At the PBEsol level, an Ta-terminated rock-salt TaN(111) barrier layer of 7 atomic planes between fcc Al(111) leads (films in order from the bottom, supercell of 16/13/16 surface cells, strained ≤ 0.5% to match, close-packed rows of each film at 14° then 14° to those of the film below, no misorientation between the two leads) (remark: the same calculation in r2SCAN missed its lab check; an idealized interface; a lower structure may exist) shows a work of adhesion (between the TaN and the upper Al) of 3.73 J/m².